Calculated properties

DFT (LDA) run on La4PSb2As (Cmmm) (remark: doubtful: it includes the strain energy of another functional's geometry) finished: ΔH_mix relative to La4PAs3 (Cmmm) and La4PSb3 (Cmmm) = 45.74 meV atom⁻¹